DFT results

F₈NiPd₂ (space group No. 12) | WC (remark: not the ground state) | density of states within about 0.4 eV of the Fermi level: 0.485 states/eV per atom | spin polarisation near the Fermi level: -39.68 % | largest spin moment on one atom: 1.606 μB
CuS2 (space group Pa-3), neutral Cu vacancy, 24-atom cell | LDA (remark: doubtful: the average over energy may be far from the value at the Fermi level itself, and can even change the other way) | density of states within about 0.4 eV of the Fermi level: 0.490 states/eV per atom
Si7C5Ge2 (space group Imm2), Sn substituting for Ge, 1 in 4 | HSE06 | density of states within about 0.4 eV of the Fermi level: 0.100 states/eV per atom
PdRuSb (space group No. 216) | optB86b-vdW | density of states within about 0.4 eV of the Fermi level: 0.611 states/eV per atom